Computed values

When Sr2Pd3 (Cmce) is calculated with MACE-MPA-0 (machine-learned potential), the K0 is 55 GPa.
We ran DFT (PBEsol) on Cu2Al2STe3 (C2) and found that its K0 is 64 GPa.
We ran DFT (PBEsol) on AgAlSTe (Cc) and found that its K0 is 60 GPa.
When Rb2TaCl6 (Fm-3m) is calculated with PET-MAD-S 1.6 (machine-learned potential), the K0 is 14 GPa.
When ordered Li2Ba0.5Sr0.5O2 (C2/m) is calculated with DFT-LDA, the K0 is 74 GPa.
When PtNi6 (R-3m) is calculated with PET-OMat-S (machine-learned potential), the K0 is 209 GPa.
We ran PET-MAD-S 1.6 (machine-learned potential) on Ra4Mg4Sb3PH4 (P3m1) and found that its K0 is 36 GPa.
We ran PET-OMAD-S (machine-learned potential) on Li2SiSe3 (Cmc21) and found that its K0 is 31 GPa.
When CdGaSbTe (R3m) is calculated with PET-OMAD-S (machine-learned potential), the K0 is 41 GPa.
We ran EAM (force field) on PtPd4Ag4 (I4/mmm) and found that its K0 is 149 GPa.
We ran rev-vdW-DF2 on AsSeCl (P21/m) and found that its K0 is 25 GPa.
When TiW2Mn (F-43m) is calculated with MACE-MPA-0 (machine-learned potential), the K0 is 255 GPa.